Simulation summary

compound  functional  remark  energy penalty for substitutional occupancy by Sb relative to its most stable state there [eV]  energy of the Sb_Ru–v_Ru pair above the most favourable Sb configuration there [eV]
Sb diffusion in bulk hcp Ru  DFT-r2SCAN  this method missed its lab check  0.00  2.16